formula	space group	method	result
tetragonal SnMg$_{2}$SiP$_{4}$	I$\bar{4}$, no. 82	PET-OMat-S (machine-learned potential)	C44 44.67 GPa; polycrystalline Poisson's ratio ν (Hill average) 0.284; v$_{L}$ (polycrystal) 6.094 km s⁻¹; v$_{t}$ (polycrystal) 3.348 km s⁻¹; elastic Debye temperature θ$_{D}$ 388.9 K
cubic lanthanum lutetium scandium oxide (La$_{6}$LuScO$_{2}$)	Fm$\bar{3}$m, no. 225	HSEsol	mean density of states in a window of roughly ±0.2 eV centred on E$_{F}$ 0.595 states/eV per atom